First-principles data

We ran TASK on an As dangling bond backed by one each of As, Ga and In, with an OH group added, near the interface of Al2O3 on As-terminated In0.5Ga0.5As(001) (interface 2: In0.5Ga0.5As(001)/Al2O3, lower In0.5Ga0.5As face, As termination, 1.3 Å into In0.5Ga0.5As) (remark: one site in one model; a metastable level in HSE06; a lower structure may be missing; the passivant also bonds to other atoms; the passivant doesn't stay bonded at the defect; the defect moves or rebonds away from this site; its depth differs with its charge; the same calculation in HSE06 missed its lab check) and found that its Fermi level position above the In0.5Ga0.5As VBM where the stable charge state changes between 0 and -1 is 0.20 eV.